{"formula": "wurtzite BeO", "sg": "P63mc", "case": "B on Be's site next to a vacancy of Be, charge -1, Cs symmetry, local vibrational mode: the only one, mainly a stretch of O-B", "xc": "r2SCAN meta-GGA", "remark": "its lab check passed, but had no case like this; may lie within the host's longitudinal optical band", "wave number within the harmonic approximation [cm⁻¹]": 1140, "harmonic LVM frequency for ¹⁰B instead of ¹¹B at the defect B site [cm⁻¹]": 1170, "harmonic vibrational frequency with ¹⁸O substituted for ¹⁶O at an O site 1.42 Å from the defect B atom [cm⁻¹]": 1130}
{"formula": "hydroxylated (-111)-oriented monoclinic HfO2 surface with 2.3 × 10¹⁴ terminal and 2.3 × 10¹⁴ bridging OH per cm²", "case": "band of the rock of CH3 bonded to In (the lower in wavenumber of 2 such; 2 modes per cell) at the reacting site after the step O-H* + InMe3 → O-InMe2* + CH4, computational cell 1.3 nm² in area", "xc": "rev-vdW-DF2", "remark": "not checked against measurements; the product may have lower forms", "infrared intensity I⊥ (per cell, field perpendicular to the surface plane) [km/mol]": 0.1}
{"formula": "bare non-crystalline Al2O3", "case": "one impact of a neutral 5 eV H atom, incident at 90° to the surface plane, undeflected path 0.79 Å from O and 0.88 Å from Al, respectively 0.6 and 1.2 Å beneath the highest host atom, depth positive below that atom, target temperature 0 K", "xc": "r²SCAN molecular dynamics", "remark": "one trajectory, not a mean; a learned potential made the glass", "projectile nearest-neighbour distance after 0.3 fs [Å]": 2.82, "projectile nearest-neighbour distance after 2.3 fs [Å]": 2.22, "projectile nearest-neighbour distance after 4.3 fs [Å]": 1.65, "projectile nearest-neighbour distance after 6.4 fs [Å]": 1.18, "projectile nearest-neighbour distance after 9.1 fs [Å]": 0.95, "projectile nearest-neighbour distance after 10.1 fs [Å]": 0.97}
{"formula": "Br-terminated Si(100)-(2×1) (one Br per dimer atom)", "case": "one impact of a neutral 25 eV Xe atom, normal incidence, b(Br) = 0.93 Å and b(Si) = 0.70 Å, with Br 2.1 Å above the top and Si at it, Ts = 0 K", "xc": "RPBE on r²SCAN geometries", "remark": "not checked against measurements; one trajectory, not a mean", "permanent energy change of the relaxed substrate and any sputtered or scattered species at rest, referenced to the unbombarded substrate and free projectile [eV]": 3.65}
{"formula": "h-BN", "sg": "P63/mmc", "case": "B on N's site next to Mg on B's site, at the measured lattice, charge 0, spin 1/2, about C1 symmetry, nucleus: N with 3 B at 1.45 to 1.47 Å, 2.52 Å from the atom with the most spin", "xc": "PBEsol on HSE06 geometries", "remark": "the sign means little, as η is near 1", "e²Qq/h (¹⁴N) [MHz]": 0.26}
{"formula": "Cd (0001)", "sg": "P63/mmc", "case": "outermost Cd atom of a relaxed 1×1 slab, thickness 17.4 Å, interlayer spacing 2.90 Å at the cleavage plane", "xc": "r2SCAN meta-GGA", "vertical shift from the bulk lattice site (positive towards the vacuum) [Å]": -0.02, "lateral atomic relaxation from the bulk-truncated position [Å]": 0.00, "net Bader charge [e]": 0.02, "shortest Cd-Cd interatomic distance [Å]": 2.96}
{"formula": "clean ruthenium (10-10) surface", "case": "ordered monolayer of the phosphonic acid C8H19O3P (R-PO(OH)2 → RPO3H* + ½ H2, R = octyl), Γ = 3.49 molecules nm⁻², 2/cell", "xc": "r²SCAN+rVV10 on rev-vdW-DF2 geometries", "remark": "this kind of calculation missed its lab check; such changes were mostly too negative", "WF shift vs. uncoated substrate [eV]": -1.20}
{"formula": "Al(C2H5)3Cl(ads) → Al(C2H5)2Cl(ads) + C2H5(ads) on η2-phase CuAl(001), Al/Cu-terminated, Miller indices referred to axes b < c < a", "xc": "rev-vdW-DF2", "remark": "this method puts whole depositions too far uphill", "reaction energy with each species adsorbed separately [eV]": -0.74}
{"formula": "wurtzite AlN", "case": "Y_Al–Zr_Al, charge 0, spin 1/2, about Cs symmetry, nucleus: Al with 4 N at 1.87 to 1.93 Å, 3.0 Å from the atom with the most spin", "xc": "HSE06 hybrid DFT", "remark": "the isotropic part lacks core polarization", "smallest-magnitude principal component of A(²⁷Al) [MHz]": 27.6, "principal ²⁷Al hyperfine coupling of second-largest magnitude [MHz]": 28.2, "largest-magnitude principal value of the ²⁷Al hyperfine tensor [MHz]": 30.6}
{"formula": "Au monomer on bare InAs(110)", "xc": "r²SCAN+rVV10", "remark": "this method missed its lab check on barriers; the adatom is metastable, as it's lower once it enters or rearranges the surface; the program warned about an electronic state", "lowest hopping diffusion barrier [eV]": 0.126}
{"formula": "non-crystalline In-Zn oxide of metal composition In:Zn = 5:1", "case": "O atom (bonded to 3 In; to 4 In without the defect; 3.02 Å from the defect) at an O vacancy holding one H (charge -1; as H on metal; the missing O was bonded to 3 In; nearest metals In at 1.9 Å, In at 2.0 Å, In at 3.4 Å, In at 3.5 Å and Zn at 3.5 Å)", "xc": "r2SCAN meta-GGA", "remark": "such values missed their lab check; a learned potential made the glass; it may ionize in a larger cell; metals trap two of the electrons, and in HSE06 such forms are almost never as stable as charge +1", "oxygen-17 quadrupolar coupling C_Q [MHz]": 5.02, "asymmetry ηQ of the quadrupole coupling tensor": 0.52}
{"formula": "O vacancy in amorphous In–Ga–Zn–O with a cation ratio In:Ga:Zn of 2:1:2", "case": "N = 161 atoms, sample 1, EF − E_CBM = 0, with respect to ½O2", "xc": "DD-PBE0", "remark": "a learned potential made the glass; not checked against measurements", "formation energy of the most favorable site in the +2 charge state [eV]": 2.02}
{"formula": "near-interface trivalent silicon (two Si back bonds, one O back bond), SiO2 on Si(001)", "case": "1.2 Å into the Si from interface 1, total charge 0, reaction: Si-F + H2O → Si-OH + HF", "xc": "HISS + transition-state theory with a kT/h prefactor", "remark": "one path at one site in one model; an end point may not be fully relaxed; not checked against measurements", "lg(kf/s⁻¹), ZPE-corrected, at 125 °C": -6.7, "lg(kf/s⁻¹), ZPE-corrected, at 400 °C": 1.5, "log10(k_rev/s⁻¹) with zero-point energy correction at 125 °C": -1.1, "log10(k_rev/s⁻¹) with zero-point energy correction at 400 °C": 4.9}
{"formula": "gas-phase abstraction MoCp2Cl2 + CH3 → MoCp2Cl + CH3Cl", "xc": "ωB97X-D3(BJ)", "ΔS‡(298 K, 1 bar) relative to separated reactants on the doublet surface [J/(mol K)]": -136.1, "ZPE contribution to ΔH‡ relative to the separated reactants on the doublet surface [kJ/mol]": 8.8}
{"formula": "borophosphosilicate glass with three B and two P to 14 Si (modelled as Si28B6P4O75)", "case": "reaction P-O + HCl → P-Cl + H-O of one molecule with one P-O bond, at one 1.56 Å bond picked as typical, with the attacked P bonded to 4 O, and the leaving O to 1 P and 1 Si at an angle of 147° to the bond", "xc": "transition-state theory on r²SCAN+rVV10", "remark": "not checked against measurements; the glass is a bond-switching model; rough, as the saddle's unstable mode wasn't resolved; no tunnelling or back reaction", "log10 prefactor (s⁻¹, incl. ZPE term, 25 °C)": 12.2, "log10 prefactor (s⁻¹, incl. ZPE term, 400 °C)": 12.5, "log10 prefactor (s⁻¹, incl. ZPE term, 900 °C)": 12.6}
{"formula": "*CH3CH2I → *C2H5 + *I on Mo(110) predosed with chlorine to 8.9 atoms nm⁻²", "case": "slab area 1.12 × 10⁻¹⁴ cm² per cell", "xc": "r²SCAN+rVV10//rev-vdW-DF2", "remark": "not checked against measurements; the layer rearranges into a higher form than its reference, and a lower one may exist", "reaction energy with each species adsorbed separately [eV]": 0.17}
{"formula": "a Ga dangling bond (backed by three N) with added H near the interface of Al2SiO5 on GaN(0001)", "case": "0.8 Å into the GaN from interface 1, the Ga face, (0001), of GaN against Al2SiO5", "xc": "HISS", "remark": "one site in one model; a lower structure may be missing; not checked against measurements", "energy of reaction for passivation, with the atomic chemical potential fixed by H2 molecules and EF at the centre of the GaN band gap (negative if energy is released) [eV]": 0.40}
{"formula": "non-crystalline In-Ga oxide of metal composition In:Ga = 2:1", "case": "O atom (of a hydroxyl; neighbours In at 2.11 Å (which has 5 O), Ga at 2.18 Å (5 O), In at 2.29 Å (5 O); H at 0.978 Å; 0.98 Å from the defect) at interstitial H (charge -1; as a hydroxyl; nearest metals Ga at 2.5 Å, In at 2.6 Å, In at 2.7 Å, Ga at 2.8 Å and In at 3.5 Å)", "xc": "HSE06 ΔSCF on r²SCAN geometries", "remark": "a learned potential made the glass; it may ionize in a larger cell; metals trap two of the electrons, and in HSE06 such forms are almost never as stable as charge +1; without the cell's charged background, about 0.2 eV higher per unit of positive charge", "oxygen 1s core-level binding energy minus its mean value in the film without defects [eV]": 1.54}
{"formula": "reaction Ni(EtCp)2(g) + 2/3 Si3H8(g) → NiSi2(s) + 2 cyclo[C(CHCH3)CHCHCHCH](g) + 11/3 H2(g)", "xc": "rev-vdW-DF2", "remark": "this method missed its lab check, putting depositions too far uphill", "reaction energy (electronic) [eV]": -0.11, "ΔG_rxn (200 °C, each gas at 1 bar) [eV]": -2.77, "ΔG_rxn (300 °C, each gas at 1 bar) [eV]": -3.24, "ΔG_rxn (400 °C, each gas at 1 bar) [eV]": -3.72}
{"formula": "aqueous-phase reaction [Pt(C2H8N2)(H2O)2]²⁺ + C2H8N2 → [Pt(C2H8N2)2]²⁺ + 2 H2O", "case": "ligand, in any protonation state: ethylenediamine", "xc": "r²SCAN-D4/SMD//B3LYP-D4 with 12 explicit outer waters", "remark": "the same calculation in ωB97M-V/SMD missed its lab check; the method's mean absolute error on like measurements is 2.9 log units; a structure keeps a stray imaginary mode", "log stability constant (log₁₀ K) at 25 °C": 22.3}
{"formula": "SiH2I adsorbed on a silicon-terminated NbSi2(10-12) slab precovered with 5.2 iodine atoms per nm²", "case": "slab area 1.53 × 10⁻¹⁴ cm² per cell", "xc": "r²SCAN+rVV10//rev-vdW-DF2", "remark": "the same calculation in rev-vdW-DF2 missed its lab check on clean surfaces; the surface itself rearranges; an adsorbed state may be short-lived; a bond is so stretched that an adsorbate may be little more than its pieces; the clean surface was searched harder than the layer", "ΔE_ads relative to the clean surface (positive = weaker adsorption) [eV]": 0.60}
{"formula": "H-covered Si(111)", "case": "neutral N atom on Si's site, 1.15 nm² cell", "xc": "RPBE//r²SCAN+rVV10", "remark": "r2SCAN+rVV10 missed its lab check", "segregation energy from the eighth atomic layer to the top atomic layer, with that site's H gone to the gas as ½ H2 (negative if favourable) [eV]": -1.30}
{"formula": "α-cristobalite SiO2(101) surface with 4.9 single silanol groups per nm²", "case": "band of the O-H stretch of OH bonded to Sn (one mode per cell) at the reacting site after the step Sn-O-H* + HfCl4 → Sn-O-HfCl3* + HCl (earlier: SnCl4 binds at O-H and loses Cl as HCl, then H2O replaces the grafted group's Cl with OH, releasing HCl (three times)), computational cell 1.6 nm² in area", "xc": "r²SCAN+rVV10", "remark": "the product may have lower forms", "average length of the stretching bonds [Å]": 0.963, "Cartesian force constant of the bonded pair projected onto the bond axis [eV/Å²]": 49.9}
{"formula": "ligand redistribution AlF3(g) + BBr3(g) → AlBrF2(g) + BBr2F(g)", "xc": "CCSD(T)//ωB97X-D3(BJ)", "remark": "not checked against measurements; its basis overbinds saddles with such heavy atoms, so the barrier is probably too low", "singlet TS enthalpy at 298 K with respect to the isolated reactants (step 2 of 2) [kJ/mol]": -66.0}